Calculated properties

ZnTlAlSe3Te (space group P1, #1), -0.5% biaxial strain in the (001) plane by DFT-PBEsol → energy relative to the unstrained cell 0.257 meV/atom, mean in-plane stress, positive in tension -0.308 GPa
K2AuCuTe2 (space group P-6m2) by DFT-r2SCAN → lowest optical phonon at the zone centre (negative if imaginary) 30.74 cm⁻¹